Within r2SCAN, the Cl_N defect in an a-HfO2/a-SiO2 stack between TiN(001) electrodes with 1.7 surplus O/nm² (in the electrode's outer plane at interface 1 (with the amorphous HfO2), at a site bonded to 5 Ti, 8.6×10¹³ per cm²) (remark: one site in one model; only its sign was checked against measurements) is found to have an electron barrier shift (positive for an increase in effective work function) of -0.11 eV.
H substituting for O in a stack of amorphous Ta2O5 sandwiched between TiN(001) electrodes, with 5.2 nm⁻² of excess O (site coordinated to 1 Ta and 1 Ti, 2.3 Å from the electrode's surface plane at interface 1, 8.6×10¹³ cm⁻²) was studied in r2SCAN (remark: one site in one model; the defect moves or rebonds away from this site; includes a wider rearrangement of the stack; only its sign was checked against measurements), where its electron barrier shift (positive for an increase in effective work function) equals -0.14 eV.